DFT results

Task: estimate the DFT-r2SCAN result for WCoCuAl (#99) (-1% [100] uniaxial strain).
Answer: density of states within about 0.2 eV of the Fermi energy 0.504 states/eV per atom, avg. Fermi velocity v_F 4.022 10⁵ m/s, energy relative to the unstrained structure 0.926 meV/atom and uniaxial normal stress (compression negative) -2.257 GPa

Q: What does DFT (LDA) give for Ta2Nb2MoC5 (#166)?
A: The density of states within about 0.2 eV of the Fermi energy is 0.381 states/eV per atom.

Q: What does DFT-PBE give for Sc5InN6 (#12) ((001) biaxial strain, ε = +0.5%)?
A: The longest In–neighbour distance in the first coordination sphere is 2.341 angstrom and the ε_⊥ (normal to the (001) plane) is -0.330 %.

Q: What does r2SCAN+rVV10 give for Hf3TiS8 (#115)?
A: The calculated E_g^dir is 0.615 eV.

Task: estimate the PBE+D3(BJ) result for SiPCl (#1) (-0.8% [001] uniaxial strain) (remark: doubtful: it relaxed to a cell whose proportions differ from the given one's by over 8%).
Answer: hole effective mass (harmonic mean over directions) 0.356 m₀, energy relative to the unstrained structure 0.505 meV/atom and uniaxial normal stress (compression negative) -0.756 GPa

Task: estimate the DFT-r2SCAN result for Pt3ZnO4 (#223) (in the unit cell of Pd3ZnO4).
Answer: density of states within about 0.4 eV of the Fermi energy 0.200 states/eV per atom

Q: What does PET-OMat-S (machine-learned potential) give for Sc3InN4 (#123)?
A: The B_0 is 183 GPa.

Task: estimate the DFT-PBEsol result for TiReFeIr (P4mm) (remark: doubtful: it includes the strain energy of another functional's geometry).
Answer: ΔH_f -0.09 eV atom⁻¹

Task: estimate the DFT-PBEsol result for Y4Sc2InGaN8 (#8).
Answer: shortest Ga–neighbor distance in the first coordination shell 2.156 angstrom and longest Ga–neighbour distance in the first coordination sphere 2.286 angstrom

Q: What does LDA (VWN) give for NbMo2TaS8 (#187) (under an applied pressure of 4 GPa) (remark: doubtful)?
A: The density of states within about 0.4 eV of the Fermi energy is 0.350 states/eV per atom.

Task: estimate the MACE-MPA-0 (machine-learned potential) result for ZrSnO4 (Cmmm) (-3% biaxial strain in the (010) plane, other dimensions held) (remark: without LO-TO splitting).
Answer: maximum zone-center phonon frequency (no LO-TO splitting) 785 1/cm

Q: What does DFT (LDA) give for Ge5Si (#44) ((001)-plane biaxial strain: +1.5%, cell clamped out of plane)?
A: The hole effective mass (harmonic mean over directions) is 0.066 m₀, the energy relative to the unstrained structure is 5.242 meV/atom and the mean in-plane stress (negative in compression) is 2.545 GPa.